Computed values

We ran r2SCAN with HSE06 band edges on sodium-site calcium (Ca_Na) in tetragonal sodium tetrahydridoborate (No. 137) and found that its E(+1/0) - E_VBM is 6.44 eV, its E_CBM - E(+1/0) is 1.18 eV, its E(0/-1) - E_VBM is 7.18 eV and its E_CBM - E(0/-1) is 0.43 eV.

We ran r2SCAN+rVV10 on the (001) surface plane of tetragonal Bi2SnLa4 (No. 122) (a half layer of Bi termination above 2 La) and found that its surface formation energy is 1.0 J/m^2.

We ran HSE on a titanium–fluorine defect pair (Ti_Zr–F_i) in monoclinic zirconium(IV) oxide (remark: Ti_Zr–F_i can rearrange into a lower defect) and found that its E(-1/-2) - E_VBM is 3.88 eV and its E_CBM - E(-1/-2) is 1.33 eV.

We ran r2SCAN with HSE06 band edges on oxygen-site fluorine (F_O) in double perovskite MoZnBa2O6 (in the growth limit that most favours this defect) (remark: further charges may be stable) and found that its defect formation enthalpy with the Fermi energy at midgap is -0.74 eV.